Computed values

r2SCAN+rVV10 run on alpha-cristobalite SiO2 (101) surface, single silanol coverage 4.9 /nm², reaction O-Mn(iPr-amd)* + H2O → O-Mn(OH)* + HiPr-amd (co-reactant's ligand exchange; following O-H* + Mn(iPr-amd)2 → O-Mn(iPr-amd)* + HiPr-amd; the grafted Mn is bonded to one O and one OH of the surface; iPr-amd = N,N'-diisopropylacetamidinato), 1.63 nm² cell (remark: not checked against measurements) finished: E_ads of the unreacted molecule (negative = bound) = -0.85 eV, reaction energy from separated reactants to separated products = 0.62 eV, E_rxn at the most stable site found (separated products vs. separated reactants) = 0.50 eV, E_rxn with the gaseous product still adsorbed, relative to the separated reactants = -1.09 eV, ΔE_des of the gaseous product = 1.71 eV
RPBE//r2SCAN+rVV10 run on clean AlAs(110), reaction PH2C(CH3)3(g) → PHC(CH3)3* + H* (dissociative adsorption; PHC(CH3)3 goes to the Al atom and H to the As atom) at two bonded surface atoms (bare Al and bare As), 1.36 nm² cell (remark: not checked against measurements) finished: binding energy of the reactant to the surface (negative if bound) = -0.50 eV, product energy relative to the isolated reactants = 0.30 eV
r2SCAN+rVV10 run on InAs (111)B (clean, 2x2 reconstruction), reaction PH2C(CH3)3(g) → PHC(CH3)3* + H* (dissociative adsorption) at two atoms of one trimer (bare As and bare As), 1.92 nm² cell (remark: not checked against measurements) finished: E_ads of the unreacted molecule (negative = bound) = -0.43 eV, reaction energy ΔE, separated reactants → product = -0.30 eV
r2SCAN+rVV10 run on Ge(100)-2×1 with the dangling bond of every dimer atom saturated by one H, etch step Br2(g) → Br (held as an anion, near the surface but with no covalent bond to it) + Br (on a further Ge and a further Ge), with the surface's Ge-Ge parted (the first reaction of Br2 near the Ge-Ge back bond of (*Ge)2GeBr2; once the site has reacted with 1 HBr), 1.28 nm² cell (remark: not checked against measurements) finished: adsorption energy ΔE_ads of the unreacted species (more negative = more strongly bound) = -0.47 eV, ΔE (separated reactants → product) = -0.76 eV
RPBE//r2SCAN+rVV10 run on chlorinated (-111)-oriented slab of monoclinic HfO2 with 9.2 × 10¹⁴ chlorine atoms per cm², ligand transfer Cl* + Hdmae → dmae* + HCl (dmae = 2-dimethylaminoethoxide), which hands dmae to a top Hf atom (originally bonded to 4 O and 3 Cl), 1.31 nm² cell (remark: not checked against measurements; includes the strain of a crowded layer) finished: adsorption energy E_ads prior to reaction, with negative values for exothermic adsorption = 0.55 eV
HSE06-D3(BJ)//r2SCAN+rVV10 with a CCSD(T) cluster correction run on Si(110), with one H on each top Si atom, etch step (*Si)(*SiH)2SiBr + HBr(g) → (*SiH)2SiBr2 + *SiH (HBr breaking the Si-Si back bond), 1.25 nm² cell (remark: not checked against measurements) finished: adsorption energy ΔE_ads of the unreacted species (more negative = more strongly bound) = -0.21 eV, ΔE (separated reactants → product) = -0.39 eV
r2SCAN+rVV10 run on bare a-Al2O3, etch step CF3I(g) → CF3 (on 1 O) + I (on 1 Al), with the surface's O-Al and O-Al formed, and O-Al parted (CF3I breaking its C-I bond), 1.11 nm² cell (remark: not checked against measurements; one patch of a glass that a learned potential made) finished: adsorption energy ΔE_ads of the unreacted species (more negative = more strongly bound) = -0.57 eV, ΔE (separated reactants → product) = -1.86 eV
RPBE//r2SCAN+rVV10 run on Si0.5Ge0.5(100)-(2×1) with its dimer atoms each bearing one Cl, etch step H(g) → H (on the site's own Ge), with the surface's Ge-Si and Ge-Cl parted, and Si-Cl formed (the first reaction of H• near the Ge-Si back bond of (*Si)GeCl3; once the site has reacted with 2 Cl2), at a site where one Ge atom starts bonded to Cl at 2.17, Cl at 2.17, Cl at 2.17, Si at 2.52 Å, 1.22 nm² cell (remark: not checked against measurements; includes the strain of a crowded layer; one random arrangement of the alloy) finished: adsorption energy E_ads prior to reaction, with negative values for exothermic adsorption = 0.09 eV
ωB97M-V//r2SCAN+rVV10 run on Ge(001) surface with a 2×1 surface unit cell and H termination, reaction Si2H6(g) + H* → Si2H5* + H2(g) (exchange with a surface group; the molecule's Si atom gives one of its own H atoms to the leaving group, and takes the surface's) at a surface Sn atom next to Ge, 2.56 nm² cell (remark: not checked against measurements) finished: E_ads of the unreacted molecule (negative = bound) = -0.47 eV, reaction energy from separated reactants to separated products = -0.52 eV, E_rxn with the gaseous product still adsorbed, relative to the separated reactants = -0.60 eV, ΔE_des of the gaseous product = 0.08 eV
RPBE//r2SCAN+rVV10 run on amorphous Si3N4 surface with 4.3 F/nm² and 4.3 NH/nm², etch step (*N)2(*NH)SiF + HF(g) → (*N)(*NH)SiF2 + *NH (HF breaking the Si-N back bond (to *N)), at the Si that starts bonded to F at 1.59, N at 1.69, N at 1.80 and N at 1.84 Å, whose 1.80 Å bond breaks, 1.16 nm² cell (remark: not checked against measurements; one patch of a glass that a learned potential made; one site of one small amorphous model; the surface is metastable, as it has a lower form) finished: adsorption energy ΔE_ads of the unreacted species (more negative = more strongly bound) = -0.25 eV, reaction energy E_rxn of product formation at the best site located, referenced to infinitely separated reactants = -1.71 eV
HSE06-D3(BJ)//r2SCAN+rVV10 with a ωB97M-V cluster correction run on H-covered C(110) diamond, reaction NH2(g) + H* → NH3(g) (abstraction by a radical) at a surface C atom, 1.07 nm² cell (remark: not checked against measurements) finished: E_ads of the unreacted molecule (negative = bound) = -0.14 eV, reaction energy from separated reactants to separated products = -0.52 eV, E_rxn with the gaseous product still adsorbed, relative to the separated reactants = -0.73 eV, ΔE_des of the gaseous product = 0.22 eV
r2SCAN+rVV10 run on clean GaN(10-10), etch step PF3(g) → F (on 1 Ga) + PF2 (on 1 Ga and 1 N), with the surface's Ga-N formed, and Ga-N parted (PF3 breaking its P-F bond), 0.99 nm² cell (remark: not checked against measurements; the adsorbed state is a chemically bound adduct; the path starts from an adduct) finished: adsorption energy ΔE_ads of the unreacted species (more negative = more strongly bound) = -0.79 eV
RPBE//r2SCAN+rVV10 run on hydroxylated bixbyite In2O3(111) with 3.4 bridging OH nm⁻², reaction O-InMe2* + N2O → O-InMe(OMe)* + N2 (oxidant's insertion; following O-H* + InMe3 → O-InMe2* + CH4; the grafted In is bonded to one O and one OH of the surface), 1.78 nm² cell (remark: not checked against measurements) finished: binding energy of the reactant to the surface (negative if bound) = 0.24 eV, reaction energy from separated reactants to separated products = -2.27 eV, net energy change for adsorption plus surface reaction, starting from separated reactants and excluding product desorption = -2.15 eV, energy required to desorb the gaseous product = -0.11 eV
HSE06-D3(BJ)//r2SCAN+rVV10 run on ZrF4 (β polymorph), (100) surface, ligand transfer F* + CH3COCl → Cl* + CH3COF, which hands Cl to a top Zr atom (originally bonded to 6 F), 1.54 nm² cell (remark: not checked against measurements) finished: adsorption energy E_ads prior to reaction, with negative values for exothermic adsorption = -1.18 eV, reaction energy from the separated reactants to the separated products = 0.02 eV, energy change from the separated reactants to the products as adsorbed, desorption not included = -0.27 eV, energy change on desorption of the gaseous product = 0.28 eV
rev-vdW-DF2//r2SCAN+rVV10 run on clean (10-10) surface of InN, reaction NH2N(CH3)2(g) → NH2* + N(CH3)2* (dissociative adsorption; NH2 goes to the In atom and N(CH3)2 to the N atom) at two bonded surface atoms (bare In and bare N), 1.61 nm² cell (remark: not checked against measurements; a carrier lies partly on the slab's underside) finished: E_ads of the unreacted molecule (negative = bound) = -1.83 eV, reaction energy ΔE, separated reactants → product = -2.06 eV
rev-vdW-DF2//r2SCAN+rVV10 run on pristine NiO(100) surface, etch step NF3(g) → F (on 1 Ni) + NF2 (on 1 Ni) (NF3 breaking its N-F bond), 1.38 nm² cell (remark: not checked against measurements; no Hubbard U) finished: adsorption energy E_ads prior to reaction, with negative values for exothermic adsorption = -0.41 eV, ΔE_rxn (separated reactants → product) = -1.81 eV
HSE06-D3(BJ)//r2SCAN+rVV10 run on bare (010) surface of β-Ga2O3, etch step SOCl2(g) → Cl (on 2 Ga) + SOCl (on 1 Ga and 1 O) (SOCl2 breaking its S-Cl bond), 1.37 nm² cell (remark: not checked against measurements; the surface is metastable, as it has a lower form) finished: adsorption energy ΔE_ads of the unreacted species (more negative = more strongly bound) = -1.22 eV, ΔE (separated reactants → product) = -3.26 eV